r²SCAN + Boltzmann transport predicts that orthorhombic scandium monogermanide (ScGe) [Cmcm] (remark: this method missed its lab check) has a phonon-limited electron mean free path at 295 K along the a axis, calculated as ρλ divided by the phonon-limited resistivity of 8.21 nm, an electron mean free path λ along b at 295 K, from the ρλ product and the phonon-limited resistivity of 9.02 nm, a c-axis electron mean free path at 295 K, ρλ/ρph of 6.71 nm, a current-weighted average electronic mean free path in the a direction at 295 K of 8.37 nm, a current-weighted electron mean free path along the b axis at 295 K of 9.17 nm and a current-weighted electron MFP along c at 295 K of 7.46 nm.

transition-state theory on rev-vdW-DF2//r²SCAN+rVV10 gives the reaction SiMe2(NMe2)2 → SiMe2(NMe2)* + NMe2* (with further changes of bonds; SiMe2(NMe2)2 = bis(dimethylamino)dimethylsilane) on pristine C54-TiSi₂(001) (10 Pa gas pressure, 1.57 nm² cell) (remark: this method missed its lab check on sticking probabilities; a lower path may exist; other bonds change too; the slab has a lower form) an Arrhenius activation energy of the reaction from the adsorbed state at 250 °C of 0.36 eV, a base-10 logarithm of the unimolecular rate constant from the adsorbed state in s⁻¹ at 250 °C of 7.8, a common logarithm of the rate coefficient for the reverse process (per second) at 250 °C of 1.4 and a log10 of the forward rate per site in s⁻¹ at 250 °C, ignoring the reverse reaction of 3.2.

HSE06-D3(BJ)//r²SCAN+rVV10 predicts that the reaction SiCl2(g) → SiCl2* (addition to dangling bonds; the Si atom bridges the two sites) at the two atoms of one dimer (bare Ge and bare Ge) on clean Si(001)-(2×1) surface (lateral cell area of 2.36 nm²) (remark: not checked against measurements) has a reaction energy relative to the separated reactants of -2.26 eV.

scalar-relativistic r²SCAN gives an isolated system of one neutral cesium atom and one neutral platinum atom (lowest state found, V(r)/(Z_1Z_2e²/4πε_0r)) (remark: not checked against measurements) a Coulomb screening factor for atoms 0.4 Å apart of 0.0583, a Coulomb screening factor for atoms 0.45 Å apart of 0.0458, a Coulomb screening factor for atoms 0.5 Å apart of 0.0368, a Coulomb screening factor for atoms 0.6 Å apart of 0.0246, a Coulomb screening factor for atoms 0.7 Å apart of 0.0166 and a Coulomb screening factor for atoms 0.8 Å apart of 0.0114.

PBE0-D3(BJ)//ωB97X-D3(BJ) predicts that gaseous SiFCl3 (name: trichlorofluorosilane) has a vertical ionisation energy (VIE) of 11.71 eV and an adiabatic ionisation potential (AIP) of 11.45 eV.

transition-state theory on rev-vdW-DF2//r²SCAN+rVV10 gives the reaction O-H* + SiHCl3 → O-SiHCl2* + HCl on amorphous Al₂O₃ surface with an OH density of 7.2 nm⁻² (10 Pa gas pressure, 1.11 nm² cell) (remark: this method missed its lab check on sticking probabilities; includes a surface proton's move; one patch of a glass that a learned potential made; other bonds change too; the slab has a lower form) an Arrhenius activation energy of the reaction from the adsorbed state at 250 °C of 0.15 eV and a base-10 logarithm of the unimolecular rate constant from the adsorbed state in s⁻¹ at 250 °C of 11.4.

RPBE gives the Ni vacancy on Al/Ni-terminated D513 Ni2Al3(11-20) (unreconstructed) (remark: not checked against measurements; this ideal face wouldn't be stable in equilibrium) an E_f,eff (300 °C, stoichiometric bulk reference) of 0.28 eV.

CCSD(T)//ωB97X-D3(BJ) gives gaseous Zr(OMe)2 (name: dimethoxozirconium) (remark: not checked against measurements; a ground state's spin is unsure) a vertical ionisation energy (VIE) of 6.04 eV, an adiabatic ionisation potential (AIP) of 5.81 eV, a vertical first electron affinity of 0.41 eV and an AEA of 0.69 eV.

rev-vdW-DF2 gives monoclinic HfO2 [P21/c] a top of the phonon spectrum, neglecting LO/TO splitting of 794 1/cm, a zero-point vibrational energy (ZPVE) of 0.066 eV atom⁻¹ and a phonon entropy at 298 K per mole of formula units of 58.9 J/(mol K).

transition-state theory on r²SCAN+rVV10 gives iodoethane adsorbed on bare W(110) (1.13 nm² cell, gas at 10 Pa) a log10(θ) at adsorption-desorption equilibrium for the intact molecule, 250 °C, reactions ignored of 0.0.

transition-state theory on PBE0-D3(BJ) predicts that the gas-phase reaction SiH2(NEt2)2 → Si(NEt2)2 + H2 (remark: not checked against measurements) has a log10[k∞(200 °C)/s⁻¹] of -18.6, a log10[k∞(300 °C)/s⁻¹] of -13.0 and a log10[k∞(400 °C)/s⁻¹] of -9.1.

PBEsol at r²SCAN's lattice gives N on O's site next to interstitial H in InGaZnO4 [P2/m] (Ga and Zn ordered in rows, charge 0, Cs symmetry, local vibrational mode: the 3rd highest of 3, a bend or wag of H across its bond to N) a harmonic frequency of 882 1/cm.